Computed values

Task: estimate the LAK on r2SCAN geometries result for α-Ga2O3 (R-3c) with W on 1.56% of the Ga sites (6.5×10²⁰ cm⁻³) (periodic array of neutral dopants, at the undoped r2SCAN lattice, no spin-orbit coupling) (remark: not checked against measurements).
Answer: percentage contribution of tungsten to the conduction band minimum (CBM) 0.9 % and conduction-band-edge spin splitting ΔE_c (minority − majority) 0.018 eV